DFT results

* W₂C (space group #162), molybdenum diffusion via vacancies, on W's site, paired with a vacancy of W, rich limits set by the pure elements or spontaneous vacancies, ignoring other compounds: optB86b-vdW on r2SCAN geometries (remark: the same calculation in r2SCAN missed its lab check; diffusion in real samples may be far faster) W-rich activation energy for diffusion via equilibrium vacancies 4.38 eV, C-rich activation energy for diffusion via equilibrium vacancies 4.30 eV
* Zr (space group #194), copper diffusion via vacancies, on Zr's site, paired with a vacancy of Zr: RPBE on r2SCAN geometries (remark: the same calculation in r2SCAN missed its lab check on differences between solutes) Ea for diffusion, equilibrium cv 2.73 eV, Q at fixed vacancy concentration 0.68 eV
* MoC (space group #187), copper diffusion via vacancies, on Mo's site, paired with a vacancy of Mo, rich limits set by the pure elements or spontaneous vacancies, ignoring other compounds: optB86b-vdW on r2SCAN geometries (remark: the same calculation in r2SCAN missed its lab check; diffusion in real samples may be far faster) Mo-rich activation energy for diffusion via equilibrium vacancies 8.43 eV, C-rich activation energy for diffusion via equilibrium vacancies 7.98 eV
* TiAlN₂ (space group #141), migration of the Cu_N–V_N pair, an ordered alloy: optB86b-vdW on r2SCAN geometries (remark: the same calculation in r2SCAN missed its lab check; diffusion in real samples may be far faster) activation energy of diffusion with equilibrium vacancies, referenced to N₂ 6.61 eV